Calculated properties

diamond cubic Si (space group Fd-3m), B on Si's site next to Se on Si's site, charge +1, C3v symmetry | PBEsol at r²SCAN's lattice | mean distance from B to 3 Si neighbours (for the defect's B, 64-site cell): 2.083 Å